Computed values

1. initially bare HfN(100), after adsorbing 19.6 F per nm², removal of one surface atom as HfF(g), 0.81 nm² cell: rev-vdW-DF2//r2SCAN+rVV10 (remark: not checked against measurements; a rebuilt layer, which a real surface needn't reach; an upper bound; the slab may be too thin) lowest-energy removal cost among the sites examined, any ligands taken off the surface 7.56 eV
2. Ir(111)-(2×2)-O (0.25 ML O in fcc hollows) with 11.8 F per nm² adsorbed, removal of one surface atom as IrF6(g), A = 1.02 nm² per surface cell: rev-vdW-DF2//r2SCAN+rVV10 (remark: not checked against measurements; a rebuilt layer, which a real surface needn't reach; an upper bound; r2SCAN+rVV10's magnetism here may be an artefact) lowest-energy removal cost among the sites examined, any ligands taken off the surface 2.39 eV
3. O/GaAs(110) with 4.4 O atoms nm⁻² adsorbed on the originally clean surface, removal of one surface atom as Ga(g), A = 1.35 nm² per surface cell: RPBE//r2SCAN+rVV10 (remark: not checked against measurements; a rebuilt layer, which a real surface needn't reach; an upper bound) lowest-energy removal cost among the sites examined, any ligands taken off the surface 4.57 eV
4. GaN (10-10) slab, F-capped at every top Ga and H-capped at every top N, with 6.1 HF/nm² adsorbed, removal of one surface atom as GaF3(g), A = 0.99 nm² per surface cell: rev-vdW-DF2//r2SCAN+rVV10 (remark: not checked against measurements; a rebuilt layer, which a real surface needn't reach; an upper bound) lowest-energy removal cost among the sites examined, any ligands taken off the surface 1.94 eV
5. uncovered 4H-SiC(11-20), removal of one surface atom as Si(g), A = 1.07 nm² per surface cell: rev-vdW-DF2//r2SCAN+rVV10 (remark: not checked against measurements; an upper bound) lowest-energy removal cost among the sites examined, any ligands taken off the surface 6.78 eV
6. fluorinated anatase TiO2(001), with 4.7 terminal F per nm², after adsorbing 1.6 HF per nm², removal of one surface atom as H2O(g), 1.28 nm² cell: HSE06//r2SCAN+rVV10 (remark: not checked against measurements; a rebuilt layer, which a real surface needn't reach; an upper bound) lowest-energy removal cost among the sites examined, any ligands taken off the surface 1.09 eV
7. initially unpassivated, dimerized diamond (100) in the symmetric (2×1) structure, after adsorbing 7.9 oxygen atoms per nm², removal of one surface atom as CO2(g), A = 1.01 nm² per surface cell: RPBE//r2SCAN+rVV10 (remark: not checked against measurements; a rebuilt layer, which a real surface needn't reach; an upper bound; r2SCAN+rVV10's magnetism here may be an artefact) lowest-energy removal cost among the sites examined, any ligands taken off the surface 0.69 eV
8. F adsorbed on clean Nb(110), coverage 3.3 nm⁻², removal of one surface atom as NbF3(g), A = 0.92 nm² per surface cell: r2SCAN+rVV10 (remark: not checked against measurements; an upper bound) lowest-energy removal cost among the sites examined, any ligands taken off the surface 7.64 eV
9. initially bare W(100), after adsorbing 10.0 F per nm², removal of one surface atom as WF6(g), 0.80 nm² cell: RPBE//r2SCAN+rVV10 (remark: not checked against measurements; an upper bound; r2SCAN+rVV10's magnetism here may be an artefact) lowest-energy removal cost among the sites examined, any ligands taken off the surface 6.96 eV
10. Br-adsorbed Si(111) (θ = 1.3 Br/nm², clean starting surface: 2×2 with adatoms and rest atoms), removal of one surface atom as SiBr2(g), A = 1.53 nm² per surface cell: rev-vdW-DF2//r2SCAN+rVV10 (remark: not checked against measurements; an upper bound) lowest-energy removal cost among the sites examined, any ligands taken off the surface 4.23 eV
11. O adsorbed on clean Pd(111), coverage 7.6 nm⁻², removal of one surface atom as Pd(g), A = 0.79 nm² per surface cell: rev-vdW-DF2//r2SCAN+rVV10 (remark: not checked against measurements; a rebuilt layer, which a real surface needn't reach; an upper bound; its electronic state is in doubt; r2SCAN+rVV10's magnetism here may be an artefact) lowest-energy removal cost among the sites examined, any ligands taken off the surface 4.42 eV
12. H adsorbed on clean Co(0001), coverage 19.0 nm⁻², removal of one surface atom as Co(g), A = 0.63 nm² per surface cell: RPBE//r2SCAN+rVV10 (remark: not checked against measurements; an upper bound) lowest-energy removal cost among the sites examined, any ligands taken off the surface 5.67 eV
13. bare SrO-terminated tetragonal SrTiO3(001) after adsorption of 5.0 HBr per nm², removal of one surface atom as SrBr2(g), A = 1.21 nm² per surface cell: rev-vdW-DF2//r2SCAN+rVV10 (remark: not checked against measurements; a rebuilt layer, which a real surface needn't reach; an upper bound) lowest-energy removal cost among the sites examined, any ligands taken off the surface 3.44 eV
14. mixed H/Cl-terminated Ge(100)-(2×1), made from the one-H-per-dimer-atom surface by replacing 0.8 H per nm² with Cl, removal of one surface atom as GeCl(g), A = 1.28 nm² per surface cell: RPBE//r2SCAN+rVV10 (remark: not checked against measurements; an upper bound) lowest-energy removal cost among the sites examined, any ligands taken off the surface 3.75 eV
15. initially bare hexagonal La2O3(0001), after adsorbing 7.5 HBr per nm², removal of one surface atom as LaBr3(g), 1.20 nm² cell: HSE06//r2SCAN+rVV10 (remark: not checked against measurements; a rebuilt layer, which a real surface needn't reach; an upper bound) lowest-energy removal cost among the sites examined, any ligands taken off the surface 5.48 eV
16. fluorinated rutile GeO2(110), with 5.6 terminal F and 5.6 bridging F per nm², after adsorbing 7.5 HF per nm², removal of one surface atom as GeF4(g), 1.07 nm² cell: HSE06//r2SCAN+rVV10 (remark: not checked against measurements; a rebuilt layer, which a real surface needn't reach; an upper bound; sensitive to the slab's thickness) lowest-energy removal cost among the sites examined, any ligands taken off the surface 0.11 eV
17. initially adsorbate-free CoSi2(111) with an outermost Si-Co-Si trilayer, bearing 0.9 adsorbed N atoms per nm², removal of one surface atom as Co(g), A = 1.10 nm² per surface cell: rev-vdW-DF2//r2SCAN+rVV10 (remark: not checked against measurements; a rebuilt layer, which a real surface needn't reach; an upper bound; r2SCAN+rVV10's magnetism here may be an artefact) lowest-energy removal cost among the sites examined, any ligands taken off the surface 5.83 eV
18. Br adsorbed on clean Mo(100), coverage 5.1 nm⁻², removal of one surface atom as Mo(g), A = 0.79 nm² per surface cell: rev-vdW-DF2//r2SCAN+rVV10 (remark: not checked against measurements; an upper bound; r2SCAN+rVV10's magnetism here may be an artefact) lowest-energy removal cost among the sites examined, any ligands taken off the surface 7.06 eV
19. initially clean ZrN(100) with 7.2 nm⁻² of N replaced, each by 3 F, removal of one surface atom as ZrF(g), A = 0.84 nm² per surface cell: rev-vdW-DF2//r2SCAN+rVV10 (remark: not checked against measurements; a rebuilt layer, which a real surface needn't reach; an upper bound; its electronic state is in doubt) lowest-energy removal cost among the sites examined, any ligands taken off the surface 6.47 eV
20. β-Si3N4(0001) with 6.0 OH and 6.0 NH per nm², after adsorbing 5.3 HCl per nm², removal of one surface atom as SiCl4(g), A = 1.50 nm² per surface cell: rev-vdW-DF2//r2SCAN+rVV10 (remark: not checked against measurements; a rebuilt layer, which a real surface needn't reach; an upper bound; the starting surface has a lower form) lowest-energy removal cost among the sites examined, any ligands taken off the surface 4.38 eV
21. previously adsorbate-free (111) face of Cu2O loaded with 0.8 HCl per square nanometer, removal of one surface atom as CuCl(g), A = 1.24 nm² per surface cell: rev-vdW-DF2//r2SCAN+rVV10 (remark: not checked against measurements; a rebuilt layer, which a real surface needn't reach; an upper bound; its electronic state is in doubt) lowest-energy removal cost among the sites examined, any ligands taken off the surface 3.13 eV
22. rearranged OH-terminated amorphous SiO2 after adsorption of 2.8 HF/nm², removal of one surface atom as H2O(g), A = 1.45 nm² per surface cell: HSE06//r2SCAN+rVV10 (remark: not checked against measurements; a rebuilt layer, which a real surface needn't reach; an upper bound; one patch of a glass that a learned potential made) lowest-energy removal cost among the sites examined, any ligands taken off the surface 0.54 eV
23. surface-aminated monoclinic HfO2(001) with 3.8 × 10¹⁴ bridging NH2/cm² and 3.8 × 10¹⁴ bridging OH/cm², after adsorption of 5.7 × 10¹⁴ HF/cm², removal of one surface atom as HfF4(g), A = 1.05 nm² per surface cell: HSE06//r2SCAN+rVV10 (remark: not checked against measurements; a rebuilt layer, which a real surface needn't reach; an upper bound; the starting surface has a lower form) lowest-energy removal cost among the sites examined, any ligands taken off the surface 5.14 eV
24. pristine monoclinic WO3(001) slab after swapping 0.9 O atoms per nm² for 2 Br atoms each, removal of one surface atom as WO2Br2(g), A = 1.08 nm² per surface cell: RPBE//r2SCAN+rVV10 (remark: not checked against measurements; an upper bound) lowest-energy removal cost among the sites examined, any ligands taken off the surface 0.89 eV